First-principles data

orthorhombic SrCaZn3 (Cmcm), spin-orbit: if heavy; anisotropic Eliashberg theory in r²SCAN; anisotropic Eliashberg Tc (r2SCAN, with any spin-orbit correction): 1.4 K
tetragonal Zr2Ag (I4/mmm), spin-orbit: if heavy; anisotropic Eliashberg theory in r²SCAN; anisotropic Eliashberg Tc (r2SCAN, with any spin-orbit correction): 0.0 K
orthorhombic NaZnGe (Imm2); anisotropic Eliashberg theory in r²SCAN; anisotropic Eliashberg Tc (r2SCAN, with any spin-orbit correction): 5.8 K
tetragonal Na2Mg5In3 (I4/mmm); anisotropic Eliashberg theory in r²SCAN; anisotropic Eliashberg Tc (r2SCAN, with any spin-orbit correction): 0.0 K
orthorhombic ScRhSi2 (Pnma); anisotropic Eliashberg theory in r²SCAN; anisotropic Eliashberg Tc (r2SCAN, with any spin-orbit correction): 0.0 K
orthorhombic Ca2PdCu2 (Immm); anisotropic Eliashberg theory in r²SCAN; anisotropic Eliashberg Tc (r2SCAN, with any spin-orbit correction): 0.0 K
orthorhombic Ca3Al2GeAs (Imm2), spin-orbit: if heavy; anisotropic Eliashberg theory in r²SCAN; anisotropic Eliashberg Tc (r2SCAN, with any spin-orbit correction): 7.4 K
monoclinic Sr2ZnAl3 (Cm); anisotropic Eliashberg theory in r²SCAN; anisotropic Eliashberg Tc (r2SCAN, with any spin-orbit correction): 0.0 K
tetragonal ScZr4N4 (I4/m); anisotropic Eliashberg theory in r²SCAN; anisotropic Eliashberg Tc (r2SCAN, with any spin-orbit correction): 13.1 K
tetragonal Y4ZnS3 (I4/mmm); anisotropic Eliashberg theory in r²SCAN; anisotropic Eliashberg Tc (r2SCAN, with any spin-orbit correction): 0.0 K
fluorite-type nickel disilicide; anisotropic Eliashberg theory in r²SCAN; anisotropic Eliashberg Tc (r2SCAN, with any spin-orbit correction): 0.0 K
orthorhombic Sr2ZnSi3 (Imm2), spin-orbit: if heavy; anisotropic Eliashberg theory in r²SCAN; anisotropic Eliashberg Tc (r2SCAN, with any spin-orbit correction): 2.2 K
cubic Ni2Zn3Ge (Fd-3m); anisotropic Eliashberg theory in r²SCAN; anisotropic Eliashberg Tc (r2SCAN, with any spin-orbit correction): 0.0 K
rhombohedral Zr8C4N (R-3m); anisotropic Eliashberg theory in r²SCAN; anisotropic Eliashberg Tc (r2SCAN, with any spin-orbit correction): 0.0 K
cubic Sc6Al2C (Fm-3m); anisotropic Eliashberg theory in r²SCAN; anisotropic Eliashberg Tc (r2SCAN, with any spin-orbit correction): 0.0 K
orthorhombic Ca2ScO3 (Immm); anisotropic Eliashberg theory in r²SCAN; anisotropic Eliashberg Tc (r2SCAN, with any spin-orbit correction): 0.3 K
rhombohedral Ca2Pd3 (R-3m), spin-orbit: if heavy; anisotropic Eliashberg theory in r²SCAN; anisotropic Eliashberg Tc (r2SCAN, with any spin-orbit correction): 0.0 K
orthorhombic ZnSc6S4 (Cmcm); anisotropic Eliashberg theory in r²SCAN; anisotropic Eliashberg Tc (r2SCAN, with any spin-orbit correction): 0.5 K
LaRuSi3 (I4mm); anisotropic Eliashberg theory in r²SCAN; anisotropic Eliashberg Tc (r2SCAN, with any spin-orbit correction): 1.3 K
Ca3Cu4Zn4 (I-43m); anisotropic Eliashberg theory in r²SCAN; anisotropic Eliashberg Tc (r2SCAN, with any spin-orbit correction): 0.0 K
Zr5NbC6 (C2/m); anisotropic Eliashberg theory in r²SCAN; anisotropic Eliashberg Tc (r2SCAN, with any spin-orbit correction): 0.3 K
antiperovskite La3InO (Pm-3m), spin-orbit: if heavy; anisotropic Eliashberg theory in r²SCAN; anisotropic Eliashberg Tc (r2SCAN, with any spin-orbit correction): 0.0 K
BaAg4Ge2 (Cmmm); anisotropic Eliashberg theory in r²SCAN; anisotropic Eliashberg Tc (r2SCAN, with any spin-orbit correction): 1.3 K
rhombohedral Sc2ZnS (R-3m), spin-orbit: if heavy; anisotropic Eliashberg theory in r²SCAN; anisotropic Eliashberg Tc (r2SCAN, with any spin-orbit correction): 0.5 K